Computed values

According to HISS + transition-state theory with r2SCAN prefactors, H interstitial in low-density amorphous InGaZnO4 (5.53 g/cm³) (simulation cell of 168 atoms, sample ID 4) (remark: a learned potential made the glass; the activation energy is too high, to judge by measurements; corrected for the glass's own relaxation) has a log10 defect diffusivity (cm²/s), 100 °C, EF at conduction band minimum, trapping at q = -1 of -22.0, a log10 defect diffusivity (cm²/s), 200 °C, EF at conduction band minimum, trapping at q = -1 of -17.4, a log10 defect diffusivity (cm²/s), 300 °C, EF at conduction band minimum, trapping at q = -1 of -14.4 and a log10 defect diffusivity (cm²/s), 400 °C, EF at conduction band minimum, trapping at q = -1 of -12.3.